[MACE-MPA-0 (machine-learned potential)] La2Ni2O3N [Fmmm] (remark: without LO-TO splitting): top zone-centre optical mode = 528 cm⁻¹